Simulation summary

formula  symmetry  method  remark  result
Co4Pt5  I4/mmm  r2SCAN  -  largest site-resolved magnetic moment 2.19 μ_B; spontaneous magnetization 0.96 T; magnitude of the spin polarisation of the Fermi-level density of states 42 %; energy gain of the FM state over the most stable alternative spin configuration 94 meV per magnetic atom
BiRu2O7  I212121  r2SCAN  -  largest site-resolved magnetic moment 1.12 μ_B; spontaneous magnetization 0.00 T; magnitude of the spin polarisation of the Fermi-level density of states 0.00 %; energy gain of the FM state over the most stable alternative spin configuration -63 meV per magnetic atom
pseudobrookite cobalt dititanate  -  r2SCAN+U  -  largest site-resolved magnetic moment 2.54 μ_B; spontaneous magnetization 0.00 T; energy gain of the FM state over the most stable alternative spin configuration -12 meV per magnetic atom
MnGaSn  No. 139  r2SCAN  the magnetic order is undecided  largest site-resolved magnetic moment 3.63 μ_B; spontaneous magnetization 0.00 T; magnitude of the spin polarisation of the Fermi-level density of states 0.00 %; energy gain of the FM state over the most stable alternative spin configuration -4 meV per magnetic atom
Sc3HfO  P4/mmm  r2SCAN+rVV10  -  largest site-resolved magnetic moment 0.91 μ_B; spontaneous magnetization 0.00 T; magnitude of the spin polarisation of the Fermi-level density of states 0.00 %; energy gain of the FM state over the most stable alternative spin configuration -62 meV per magnetic atom
TiV3  No. 129  r2SCAN  -  largest site-resolved magnetic moment 1.72 μ_B; spontaneous magnetization 0.00 T; magnitude of the spin polarisation of the Fermi-level density of states 0.00 %; energy gain of the FM state over the most stable alternative spin configuration -62 meV per magnetic atom
K2CrO3  No. 36  r2SCAN+U  the magnetic order is undecided  largest site-resolved magnetic moment 1.52 μ_B; spontaneous magnetization 0.21 T; energy gain of the FM state over the most stable alternative spin configuration 0.0 meV per magnetic atom
Ni2FeO4  Fd-3m  r2SCAN  -  largest site-resolved magnetic moment 3.55 μ_B; spontaneous magnetization 0.34 T; magnitude of the spin polarisation of the Fermi-level density of states 100 %
BaMnS2  No. 62  r2SCAN  -  largest site-resolved magnetic moment 4.02 μ_B; spontaneous magnetization 0.00 T; energy gain of the FM state over the most stable alternative spin configuration -150 meV per magnetic atom
CuMn3Br8  No. 12  r2SCAN+U+rVV10  the magnetic order is undecided  largest site-resolved magnetic moment 4.55 μ_B; spontaneous magnetization 0.15 T; energy gain of the FM state over the most stable alternative spin configuration -4 meV per magnetic atom
Ruddlesden-Popper Ba2RuO4  -  r2SCAN  the magnetic order is undecided  largest site-resolved magnetic moment 1.14 μ_B; spontaneous magnetization 0.22 T; magnitude of the spin polarisation of the Fermi-level density of states 92 %; energy gain of the FM state over the most stable alternative spin configuration 2 meV per magnetic atom
La2NiRhO6  No. 14  r2SCAN  -  largest site-resolved magnetic moment 1.54 μ_B; spontaneous magnetization 0.00 T; energy gain of the FM state over the most stable alternative spin configuration -1 meV per magnetic atom